First-principles data

| Crystal | Symmetry | Theory | Computed band gap [eV] |
|---|---|---|---|
| GaSiO3 | P-31m | PBEsol+D3(BJ) | 3.84 |